With r²SCAN-D4//PBE0-D3(BJ), we obtain for the gas-phase reaction InH2(vinyl) → InH2 + vinyl (remark: not checked against measurements) a bond dissociation enthalpy at 298 K of 275.9 kJ/mol.
With LDA, we obtain for HfO2:Mg (Pca2₁, 3.12% cation-site substitution, 1.56% of O sites vacant for charge balance) ((111) film at 0% biaxial strain, one quasi-random Hf31MgO63 cell) (remark: not checked against measurements) a mean static permittivity (at fixed strain) of 21.0, a static permittivity normal to the film (at fixed strain) of 21.2, a mean optical permittivity of 5.08, a static permittivity along the long axis a (at fixed strain) of 18.8, a static permittivity along b (at fixed strain) of 22.8 and a static permittivity along the polar axis c (at fixed strain) of 21.3.
Calculations on the gas-phase reaction SeMe(OSiMe3) → SeMe + OSiMe3 with a collision-limit estimate on ωB97M-V//PBE0-D3(BJ) (remark: not checked against measurements) yield a log10 of an upper bound on the high-pressure rate constant in s⁻¹ (200 °C) of -11.1, a log10 of an upper bound on the high-pressure rate constant in s⁻¹ (300 °C) of -5.9 and a log10 of an upper bound on the high-pressure rate constant in s⁻¹ (400 °C) of -2.2.
With PBEsol on HSE06 geometries, we obtain for Cl on C's site next to a vacancy of Si in 4H-SiC [P63mc] (4H polytype, charge +2, spin 3/2, on the hexagonal site of Si and the quasi-cubic site of C, about Cs symmetry, nucleus: Si with 4 C at 1.85 to 1.89 Å, 1.85 Å from the atom with the most spin, mean of 2 alike) (remark: a state with opposed spins is lower; the ground state is unsure; the isotropic part lacks core polarization) an isotropic ²⁹Si hyperfine coupling a of 8.30 MHz and an axial ²⁹Si hyperfine coupling b (A∥ = a + 2b) of 0.06 MHz.
Calculations on the etch step (*Ge)2(*GeH)SiH + F2(g) → (*Ge)2SiHF + *GeHF (F2 breaking the Si-Ge dimer bond; Ge in place of three of the site's Si neighbours) on dimer-reconstructed Si(100)-(2×1) surface with each dimer atom capped by one H (1.18 nm² cell) with r²SCAN+rVV10 (remark: not checked against measurements) yield a reaction energy (from the separated reactants to the product) of -7.06 eV and a reaction energy (from the separated reactants to the product, at the best site found) of -7.20 eV.
With r²SCAN + a Boltzmann size-effect model, we obtain for CaCu5-type YCu5 ((11-20) top surface, current in that plane and perpendicular to [0001], single crystal with fully diffuse surfaces) (remark: not checked against measurements; its bulk resistivity comes from a calculation that missed its lab check) a thin-film resistivity at 295 K (5 nm thick) of 27.6 μΩ cm, a thin-film resistivity at 295 K (10 nm thick) of 19.6 μΩ cm and a thin-film resistivity at 295 K (20 nm thick) of 15.4 μΩ cm.
With BEEF-vdW on rev-vdW-DF2 geometries, we obtain for an ordered monolayer of the thiol C18H38S (R-SH → RS* + H*, R = octadecyl, H* on a surface anion) on clean monoclinic HfO2(-111) (remark: not checked against measurements; a small difference, which magnifies errors; at one density or more, protons moved, so the layer isn't quite the equation's product) a reaction energy per added molecule (on going from 2.29 to 4.58 per nm², negative if favourable) of -0.8 eV.
With HISS + one-dimensional multiphonon theory with HSE06 coupling, we obtain for the complex formed by a vacancy on the Ga sublattice and Sc replacing Ga (VGa–ScGa) in hexagonal GaN (net spin 2 μB at charge +1 and 3 μB at charge 0) (remark: may be a broken-symmetry spin state; the spin is unsure; the pair isn't bound at some charges; other routes probably dominate; such values missed their lab check badly, and real capture can be far faster) a direct multiphonon capture cross-section at 300 K (hole capture at charge 0) of 8.8e-18 cm².
Calculations on the carbon–copper neutral-atom pair in isolation (lowest electronic state found, head-on collision, by centre-of-mass energy) with scalar-relativistic LDA (remark: not checked against measurements) yield a distance of closest approach (at 1000 eV) of 0.3467 Å and a distance of closest approach (at 3000 eV) of 0.2142 Å.
With rev-vdW-DF2, we obtain for EtCpH adsorbed on Al/Co-terminated CoAl(110) (EtCpH: 1-ethylcyclopentadiene) a shortest bond from adsorbate C to surface Co of 2.06 Å, a shortest bond from adsorbate C to surface Al of 2.45 Å and a longest C-C bond length within the adsorbate of 1.54 Å.
Calculations on polar orthorhombic (Pca21) Hf0.5Zr0.5O2 with Lu on 6.25% of the cation sites and compensating vacancies on 1.56% of the O sites ((111) film at -2% biaxial strain, one quasi-random Hf15Zr15Lu2O63 cell, single domain, axis 1 the long one and 3 along the polarization as counted from fluorite) with PBEsol (remark: not checked against measurements) yield a piezoelectric constant e33 of -1.62 C/m², a piezoelectric constant e31 of -0.80 C/m², a piezoelectric constant e32 of -1.53 C/m², a piezoelectric constant e15 of -0.09 C/m² and a piezoelectric constant e24 of 0.77 C/m².
Calculations on a native Si interstitial (Si_{i}) in orthorhombic ZrSi2 (zirconium silicide) [Cmcm] (in an open site, not as a dumbbell, lowest such form found) with PBEsol + dilute-defect thermodynamics (remark: not checked against measurements) yield an effective (Arrhenius) formation energy at 300 °C (stoichiometric crystal) of 2.93 eV, an effective (Arrhenius) formation energy at 300 °C (0.2 at.% excess Si) of 2.33 eV and an effective (Arrhenius) formation energy at 300 °C (0.2 at.% excess Zr) of 4.19 eV.
Calculations on the dissociation of adsorbed Cp into adsorbed cyclo[CCHCHCHCH] and an adsorbed H atom on W(110) with harmonic transition-state theory on optB88-vdW//rev-vdW-DF2 (remark: the same calculation in rev-vdW-DF2 missed its lab check on barriers) yield a log10 of the forward rate constant in s⁻¹ (200 °C) of 4.9, a log10 of the forward rate constant in s⁻¹ (300 °C) of 6.5, a log10 of the forward rate constant in s⁻¹ (400 °C) of 7.5 and a log10 of the backward rate constant in s⁻¹ (300 °C, per site at unit coverages) of 3.5.
With RPBE on rev-vdW-DF2 geometries, we obtain for one In atom on free-standing monolayer 1H-TaS2 with one Ta vacancy (remark: the same calculation in r2SCAN+rVV10 missed its lab check; the highest hop lies on one face, not in the crossing) an energy relative to the free atom (at the transition state for passing through) of -2.12 eV and an energy relative to an adatom on the pristine sheet (at the transition state for passing through) of 0.46 eV.
Calculations on the process H2O2 + GeH2F(SiH3) → H2O + GeHF(OH)(SiH3) in the aqueous phase (undissociated molecules at 1 mol/L in pure water, no explicit solvent) with PBE0-D3(BJ)/SMD//B3LYP-D4 (remark: checked against only a few measurements) yield a Gibbs energy of reaction at 25 °C of -373.0 kJ/mol.
Calculations on the gas-phase silylation RuCl4 + SiH4 → Ru(SiH3)Cl3 + HCl with PW6B95-D3(BJ) on a saddle from the learned potential OrbMol-v2 (remark: not checked against measurements; DFT didn't confirm this saddle; a ground state's spin is unsure) yield a transition-state electronic energy relative to the separated reactants (singlet path) of 83.2 kJ/mol and a transition-state electronic energy relative to the separated reactants (triplet path) of 12.2 kJ/mol.
Calculations on oxygen vacancy near the a-Al2O3/a-In3GaZn2O8 interface (4.2 Å into the amorphous Al2O3 from interface 2, at a site bonded to 3 Al) with HSE06 (remark: one site in one model; one charge is only metastable; this method missed its lab check) yield a transition level above valence band of amorphous In3GaZn2O8 (+1/0) of 3.26 eV, a transition level below conduction band of amorphous In3GaZn2O8 (+1/0) of -1.00 eV, a transition level above valence band of amorphous Al2O3 (+1/0) of 3.56 eV and a transition level below conduction band of amorphous Al2O3 (+1/0) of 1.88 eV.
Calculations on the reaction Ru(EtCp)(dmpd) → C14H19Ru* + H* (by C-H scission; Ru(EtCp)(dmpd) = (2,4-dimethylpentadienyl)(ethylcyclopentadienyl)ruthenium) at a full inhibitor layer of aniline (bound by aniline → C6H6N* + ½ H2; 1.9 per nm²) on clean ruthenium (0001) surface (1.57 nm² cell, gas at 10 Pa) with transition-state theory on optB88-vdW//r²SCAN+rVV10 (remark: not checked against measurements; assumes that the H is carried off; with estimated vibrations) yield a log10 of the net rate per site in s⁻¹, ignoring competing reactions (150 °C) of 4.2, a log10 of the net rate per site in s⁻¹, ignoring competing reactions (250 °C) of 4.1 and a log10 of the net rate per site in s⁻¹, ignoring competing reactions (350 °C) of 3.9.
Calculations on a C atom (in C12H11Mo; bonded to H, 2 C and Mo, and to Mo of the surface; C-C 1.43 to 1.45 Å, C-Mo 2.22 Å, C-surface Mo 2.35 Å) of reacted Mo(C6H6)2 (split into C12H11Mo (on Mo) and H (on Mo)) on bare Mo(110) (coverage 0.89 per nm²) with RPBE ΔSCF on r²SCAN+rVV10 geometries (remark: its lab check passed, but had no case like this; other products may be lower) yield a core-level C 1s binding energy (from the Fermi level, calibrated to one measured line) of 284.68 eV.
With r²SCAN, we obtain for an H atom (neighbours In at 1.74 Å (which has 4 O); nearest O at 2.83 and 2.86 Å) at interstitial H (charge -1; as H on metal; nearest metals In at 1.7 Å, In at 3.0 Å, Ga at 3.2 Å, In at 3.3 Å and Zn at 3.6 Å) in amorphous InGaZnO4 of low density (4.75 g/cm³) (remark: such values missed their lab check, which had only other elements; a learned potential made the glass; usually not the lowest form at this charge) a quadrupole coupling C_Q of ²H of 0.056 MHz and a field-gradient asymmetry η of 0.08.
With rev-vdW-DF2, we obtain for MoH2Cp adsorbed on Si-terminated tetragonal MoSi2(112) (remark: this method missed its lab check; some starts fell apart, so it may be short-lived) a formation energy (against Mo(s), CH4(g) and H2(g)) of 4.09 eV.
With r²SCAN+rVV10, we obtain for Hf0.75Zr0.25O2:Ba (Pca2₁, 3.12% cation-site substitution, 1.56% of O sites vacant for charge balance) (stress-free, one quasi-random Hf23Zr8BaO63 cell) (remark: not checked against measurements) a mean optical permittivity of 4.79.
With ωB97M-V/SMD//B3LYP-D4, we obtain for the hydrolysis of the Si–H bond of the silicon cluster model SiH(SiH3)2-H in water (3 further explicit waters, in pure water, associative path) (remark: this method missed its lab check; in ωB97M-V/SMD it lies below a neighboring minimum, so is no barrier from that side) a Gibbs energy of the first transition state relative to the separated reactants (Si-O forms and 2 H transfers, 25 °C) of 123.1 kJ/mol.
With r²SCAN, we obtain for an O atom (bonded to 3 In; 3.48 Å from the defect) at interstitial H (charge +1; as a hydroxyl; nearest metals In at 2.7 Å, In at 2.7 Å, In at 2.8 Å, In at 3.1 Å and In at 3.3 Å) in amorphous-phase In2O3 (remark: such values missed their lab check; a learned potential made the glass; includes a lasting rearrangement of the glass) a quadrupole coupling C_Q of ¹⁷O of 3.87 MHz and a field-gradient asymmetry η of 0.43.